Pt3Ag2 (P-3m1), (10-10) surface, 9.5 Å film by r²SCAN -> DOS within ~0.2 eV of EF 0.728 states/eV per atom
ZrTi4Ir (C2/m), (100) surface, 12.1 Å film by HSE03 -> DOS within ~0.2 eV of EF 0.671 states/eV per atom
Sn₃Si₃CGe₅ (No. 8) by r²SCAN -> a 13.22 Å, b-axis length 3.994 Å, c 11.30 Å
BaGaAlTe4 (P4/nbm), (100) surface, 12.6 Å film by LDA (remark: doubtful: it includes the strain energy of another functional's geometry) -> surface energy γ 0.34 J m-2
SrLaNiO4 (I4mm), Sn substituting for Ni, 1 in 5 by r²SCAN+rVV10 -> substitutional energy -1.72 eV
MoCoNi (112̄0) surface (No. 156), d_slab = 5.2 Å by TM (remark: doubtful: it includes the strain energy of another functional's geometry) -> surface energy γ 2.71 J m-2
V3Cr (Immm), (010) surface, 8.3 Å film by PET-OMat-S (machine-learned potential) -> surface energy γ 2.59 J m-2
Hf₂TiSe₃Te₃ (No. 156), iodine substituting for tellurium (site 1 of 3), substitution level 1/12 by r²SCAN+D3(BJ) -> DOS within ~0.4 eV of EF 0.310 states/eV per atom
Bi₆Se₂S₄Te₃ (No. 8) by HSE06+D3 -> average distance from Se to its 3 nearest neighbors 2.948 Å, average distance from S to its 3 nearest neighbors 2.859 Å
MgGa (Cmcm), In substituting for Mg, 1 in 12 by r²SCAN -> substitutional energy 0.42 eV
ZrNbGa (P4/nmm), (100) surface, 5.7 Å film by GGA-PBEsol -> surface energy γ 2.35 J m-2
Co5Pd (P4/mmm), (110) surface, 3.6 Å film by AM05 -> E_vac − EF 4.52 eV
Mo2Ir3Rh3 (P-6m2) by HSE -> DOS within ~0.4 eV of EF 0.577 states/eV per atom
ilmenite cadmium metastannate (No. 148), copper substituting for tin, substitution level 1/8 by r²SCAN -> a 5.437 Å, c 14.99 Å, mean dopant-site bond length (CN = 6) 1.973 Å, per-atom volume change ΔV/V0 -1.605 %
La2Cu4GeSb3 (P-4m2) by vdW-DF3-opt2 -> DOS within ~0.4 eV of EF 0.225 states/eV per atom
V₃Mo₈ (No. 12) by HISS -> DOS within ~0.4 eV of EF 0.411 states/eV per atom
half-Heusler NbIrGe (F-43m), neutral Ge-on-Nb antisite, 24-atom cell, from the pure elements by GGA-PBEsol -> formation enthalpy 1.86 eV
CdZn7S7Se (P3m1), P substituting for Se, 1 in 4 by SOGGA (remark: doubtful: the moment doesn't fit the electron count, so bands are partly filled on this k-mesh) -> cell spin magnetic moment 0.556 Bohr magnetons, largest on-site spin moment 0.131 Bohr magnetons
CaMg5Sn6 (C2/m), (010) surface, 14.3 Å film by GGA-PBEsol -> E_vac − EF 3.81 eV
Ba2VO4 (I4/mmm), (001) surface, 19.9 Å film by PBEsol+U+SOC -> net magnetic moment μ 0.14 μB per atom
SrCa3S2Cl4 (Pm) by HSE06+D3(BJ) -> formation energy -2.64 eV per atom
lanthanum orthotantalate (001) surface (No. 88), d_slab = 5.7 Å by GGA-PBEsol -> mean nearest-neighbour (NN) spacing 1.952 Å, separation of the film's two opposite outermost atomic planes 4.568 Å, minimum distance between any two atoms 1.842 Å
ThSi2-type yttrium disilicide (No. 141), bismuth substituting for silicon, substitution level 1/20 by r²SCAN -> substitutional energy 1.79 eV
RuNi₂Al₃ (No. 164), neutral nickel-site vacancy, 36-atom cell, μi = μi(pure element) by optB88-vdW (remark: doubtful: it includes the strain energy of another functional's geometry) -> formation enthalpy 0.89 eV